Calculated properties

| Formula | Space group | System | Functional | Remark | Result |
|---|---|---|---|---|---|
| Pd-Sn compound Pd2Sn | P-62m | tin-site lead (11-fold site), 11.1% Pb | HSE06 hybrid DFT | doubtful | electronic DOS in a window of about ±0.4 eV centered on the Fermi energy 0.239 states/eV per atom |
| Ag-In compound Ag2In | P-62m | indium-site cadmium (site 1 of 2), 11.1% Cd | r2SCAN meta-GGA | doubtful: the k-mesh, or the interpolation on it, may be too coarse | electronic DOS in a window of about ±0.4 eV centered on the Fermi energy 0.245 states/eV per atom |
| Al2ZnNiIr2Zr3 | Cm | - | MS-B86bl | - | electronic DOS in a window of about ±0.4 eV centered on the Fermi energy 0.568 states/eV per atom |
| Y2CoNi3As4 | C222 | Sn substituting for As (site 3 of 3), 1 in 12 | r2SCAN meta-GGA | - | electronic DOS in a window of about ±0.4 eV centered on the Fermi energy 0.348 states/eV per atom; spin polarisation near the Fermi level 1.60 %; total magnetic moment per cell 4.116 μ_B; maximum site-projected spin moment 1.386 μ_B |